Computed values

CdGa4P4S [Cm]
functional: PBE0
calculated widest gap near the Fermi level: 3.118 eV
calculated gap between filled and empty levels: 3.118 eV

MnFe₅Ni [R3m]
functional: PBEsol+DMFT
largest lasting moment of a d shell in the paramagnet: 2.284 μB
largest instantaneous moment of a d shell: 2.933 μB

Fe₄Pt(110) [I4/m], 9.2 Å slab
functional: r2SCAN+rVV10
density of states within about 0.2 eV of the Fermi level: 0.733 states/eV per atom
spin polarisation near the Fermi level: -57.18 %
largest spin moment on one atom: 3.271 μB

NiFe [R3m], cobalt on the nickel site (Co_Ni) (site 1 of 4), doped with 25% cobalt
functional: DFT (r2SCAN)
density of states within about 0.4 eV of the Fermi level: 0.845 states/eV per atom
spin polarisation near the Fermi level: -68.12 %
net spin moment of the cell: 15.19 μB
largest spin moment on one atom: 2.921 μB

V₂GaC [P6₃/mmc], mercury on the gallium site (Hg_Ga), 1/8 substitution
functional: SevenNet-l3i5 (machine-learned potential)
substitution energy: 1.16 eV

ilmenite NiTiO3 [R-3], (11-20) surface, 7.5 Å film
functional: hybrid DFT (HSE06)
remark: not the ground state
net magnetic moment: 0.40 μB per atom

YAsO(100) [Imm2], 7.8 Å slab
functional: SG4
work function: 3.04 eV

ordered In₀.₂₅Ga₀.₇₅Se [Pm3̄m]
functional: GAM
density of states within about 0.4 eV of the Fermi level: 0.459 states/eV per atom
highest zone-centre vibration of the computed cell: 122.0 cm⁻¹

Y₃Pt₂AgIn₃ [P31m], neutral indium vacancy (V_In), periodic cell with 27 atoms
functional: DFT (r2SCAN)
density of states within about 0.4 eV of the Fermi level: 0.506 states/eV per atom

YPd₆Cu₆ [C2/m], neutral copper vacancy (V_Cu) (site 1 of 2), periodic cell with 26 atoms
functional: hybrid DFT (HSE06)
density of states within about 0.4 eV of the Fermi level: 0.225 states/eV per atom

Ga7P3As4 [Imm2]
functional: DFT (r2SCAN)
lattice constant a: 3.944 Å
lattice constant b: 3.944 Å
lattice constant c: 38.98 Å

ordered Sn₀.₅Ge₀.₅Se₀.₇₅Te₀.₂₅ [Pm], antimony on the tellurium site (Sb_Te) (3-fold site), 1/4 substitution
functional: rVV10
substitution energy: 1.02 eV

Cu₃Ni₃Sn₂ [Pm]
functional: MACE-MPA-0 (machine-learned potential)
shear modulus (Hill average): 45.45 GPa
Young's modulus (Hill average): 122.7 GPa
highest zone-centre vibration of the computed cell: 213.2 cm⁻¹
energy of mixing from Cu3Sn and Ni3Sn in the Pmmn structure: -7.879 meV/atom
Poisson's ratio (Hill average): 0.349
longitudinal speed of sound in a polycrystal: 4.604 km/s

Sc6As2S [C2/m]
functional: DFT (PBEsol)
formation energy: -1.15 eV per atom

La₃In₂Ge [P3̄m1]
functional: PET-MAD-S 1.6 (machine-learned potential)
elastic constant C44: 14.20 GPa
Poisson's ratio (Hill average): 0.394
longitudinal speed of sound in a polycrystal: 3.213 km/s
transverse speed of sound in a polycrystal: 1.342 km/s
elastic Debye temperature: 147.4 K

SnPtS₂Te₂ [Pm], neutral antisite tin on the sulfur sublattice (Sn_S) (next to 1 Pt and 2 Sn), pure-element reservoirs, 24-atom supercell
functional: HSE06+D3(BJ)
remark: doubtful: it includes the strain energy of another functional's geometry
formation energy: 1.07 eV

BaSeAs₂O₈ [C2/m]
functional: hybrid DFT (HSE06)
calculated band gap: 3.46 eV

Bf-titanium monoboride(100), 6.5 Å slab
functional: hybrid DFT (HSE06)
calculated band gap: 0.00 eV
experimental value: bulk TiB (Pnma): band gap = 0 eV (a metal, no gap)

Ta₃TiC₃Si [Cm], neutral carbon vacancy (V_C) (next to 3 Ta and 2 Ti), periodic cell with 24 atoms
functional: DFT (r2SCAN)
remark: doubtful: this method may have relaxed the cell to another structure than the given one
density of states within about 0.4 eV of the Fermi level: 0.347 states/eV per atom

Ga₇P₄As₃ [Cm], neutral antisite arsenic on the phosphorus sublattice (As_P) (site 2 of 4), periodic cell with 42 atoms
functional: TPSSh
calculated widest gap near the Fermi level: 1.864 eV
calculated gap between filled and empty levels: 1.864 eV

La₂Mo₂C₃(010) [C2/m], 8.6 Å slab
functional: BEEF-vdW
remark: doubtful: it includes the strain energy of another functional's geometry
surface energy: 1.55 J/m²

monoclinic AlNbO4 [C2/m], Ir substituting for Nb, 25% Ir
functional: DFT (r2SCAN)
remark: doubtful: differences from other cells or methods may come from unequal k-meshes, smearings or other settings
largest spin moment on one atom: 0.816 μB

NiSbTe [P213]
functional: DFT (PBEsol)
bulk modulus: 96 GPa

Sr₂Bi₂O₂Te₃ [C2/m]
functional: DFT (r2SCAN)
remark: doubtful
mean electron effective mass: 0.34 electron masses